In3Al2PSb4 (space group R3m); DFT (r2SCAN); wavenumber of the lowest-lying optical phonon at the Brillouin zone centre (negative if imaginary): 28.82 cm-1
ordered Hg0.6Zn0.4Te (space group I-4m2, no. 119), +1.2% uniaxial strain along [001]; BEEF-vdW (remark: doubtful: the result may have an error that comes from the set-up or the analysis); wavenumber of the lowest-lying optical phonon at the Brillouin zone centre (negative if imaginary): -62.35 cm-1
GaAl5P6 (space group P-4m2, no. 115), at 2 GPa; DFT-PBEsol; wavenumber of the lowest-lying optical phonon at the Brillouin zone centre (negative if imaginary): 76.28 cm-1; mean κ_lat (T = 300 K): 42.30 W/(m K); κ_L perpendicular to c at 300 K: 47.53 W/(m K); lattice contribution to the c-axis thermal conductivity at 300 K: 31.84 W/(m K); average κ_L at 300 K (isotopically pure): 42.79 W/(m K)
ordered LuI0.5Cl0.5Br2 (space group P1, no. 1), on the lattice of In2IClBr4; PET-OMat-S+D3(BJ) (machine-learned potential); wavenumber of the lowest-lying optical phonon at the Brillouin zone centre (negative if imaginary): 43.60 cm-1
ordered Mg0.2Cd0.8Se (space group R3m, no. 160), -1.2% biaxial strain in the (0001) plane; PET-OMAD-S (machine-learned potential); wavenumber of the lowest-lying optical phonon at the Brillouin zone centre (negative if imaginary): 22.23 cm-1
Nb2PbC (space group P63/mmc, no. 194); vdW-DF2; wavenumber of the lowest-lying optical phonon at the Brillouin zone centre (negative if imaginary): 42.44 cm-1
Ga4B3Sb7 (space group R3m); DFT-PBEsol (remark: metallic, and in good metals electrons carry most of the heat; the lattice part leaves out scattering by electrons, so may be too high); wavenumber of the lowest-lying optical phonon at the Brillouin zone centre (negative if imaginary): 29.83 cm-1; lattice contribution to the c-axis thermal conductivity at 300 K: 14.97 W/(m K)
AgIn2PSe2 (space group I-4m2); WC; wavenumber of the lowest-lying optical phonon at the Brillouin zone centre (negative if imaginary): 30.01 cm-1
RhCu3 (space group Cmmm, no. 65); DFT-PBEsol; wavenumber of the lowest-lying optical phonon at the Brillouin zone centre (negative if imaginary): 93.15 cm-1; electron-phonon coupling constant λ: 0.264; electron mean free path λ (300 K): 10.70 nm
Ag2NaAsSe4 (space group I-4), on the lattice of Ag2CuAsSe4; SevenNet-0 (machine-learned potential); wavenumber of the lowest-lying optical phonon at the Brillouin zone centre (negative if imaginary): -43.76 cm-1
Cu5In (space group C2/m, no. 12); PET-OMat-S (machine-learned potential); wavenumber of the lowest-lying optical phonon at the Brillouin zone centre (negative if imaginary): 74.20 cm-1
Si3C (space group P-3m1, no. 164), +1% uniaxial strain along [11-20]; DFT-PBEsol; wavenumber of the lowest-lying optical phonon at the Brillouin zone centre (negative if imaginary): 90.95 cm-1